| Compound | Space group | Case | Method | Remark | Result |
|---|---|---|---|---|---|
| amorphous In-Ga oxide (In:Ga = 1:2) | - | nearest metal to an H on metal at interstitial H (charge -1) | LAK on r2SCAN geometries | such values missed their lab check; a learned potential made the glass; some sites include a lasting rearrangement of the glass; most sites probably have a lower form | gallium-71 quadrupolar coupling magnitude C_Q averaged across 4 sites where the atom is gallium 20.3 MHz; min abs(C_Q) of ⁷¹Ga for 4 sites with Ga as that atom 10.1 MHz; max abs(C_Q) of ⁷¹Ga for 4 sites with Ga as that atom 29.6 MHz; 1σ spread of the ⁷¹Ga NQCC (C_Q, absolute value) across 4 Ga-occupied sites 8.7 MHz |
| gaseous Ru(CO)(PMe3)⁺ | - | doublet, cation of: carbonyl(trimethylphosphine)ruthenium | ωB97X-D3(BJ) | - | stockholder (Hirshfeld) charge on Ru 0.46 e; Hirshfeld (stockholder) charge of bound CO 0.01 e; Hirshfeld charge on the trimethylphosphine ligand 0.53 e; net Hirshfeld spin population at the Ru site 0.99; Hirshfeld ρ_s(CO ligand) 0.00; Hirshfeld-integrated spin density ρ_s on the PMe3 group 0.01 |
| HfZrO4 | Pc | Al on Hf's site, polar orthorhombic phase, Hf and Zr in alternate (001) planes, charge 0, spin 1/2, about C1 symmetry, nucleus: Hf with 7 O at 2.04 to 2.27 Å, 3.73 Å from the atom with the most spin | DD-PBE0 on HSE06 geometries | a lower, rearranged state exists | Voronoi spin population of the atom -0.001 electrons |
| neutral Si–N hydrolysis of SiF₃-NH₂ (Si3N4 cluster model) in water | - | 3 additional explicit water molecules, pure water, associative mechanism | DLPNO-CCSD(T)/CBS//B3LYP-D4 plus ωB97M-V/SMD solvation | this method missed its lab check; no saddle was found, so a constrained structure stands in for it | Gibbs free energy of the first transition state (Si-O bond formation) relative to the separated reactants at 25 °C 24.1 kJ/mol |
| freestanding 2H-phase MoS₂ monolayer with one Mo atom replaced by Ta under 2% in-plane biaxial tension | - | - | r2SCAN+rVV10 | - | lowest-energy charge state for a mid-gap Fermi level -1 e |
| reaction Ni(CH₃N(CH₂)CH₂CH₂N(CH₃)CH₃)* → Ni* + CH₃N(CH₂)CH₂CH₂N(CH₃)CH₃* on Al/Ni-terminated NiAl(110) | - | - | rev-vdW-DF2 | the saddle has no imaginary mode on a rigid slab; DFT didn't follow the whole path | d(Ni–N) at the transition state for the bond being cleaved 2.62 Å; total net Bader charge of the adsorbed species in the TS geometry -1.13 e; ΔZPE‡ (forward) -0.05 eV |
| GaN | - | complex of a gallium monovacancy and a hydrogen interstitial, charge 0, spin 1, about Cs symmetry, nucleus: Ga with 4 N at 1.93 to 1.95 Å, 1.93 Å from the atom with the most spin, mean of 2 alike, the lower in isotropic coupling's size of 2 such | r2SCAN on HSE06 geometries | - | e²qQ/h for ⁶⁹Ga 10.5 MHz; Voronoi spin population of the atom -0.007 electrons |
| aniline adsorbed on a free monolayer of WSe2 | - | coverage 0.66 per nm², intact | HSE06-D3//r2SCAN+rVV10 | not checked against measurements | E_ad (negative values indicate attraction to the surface) -0.89 eV |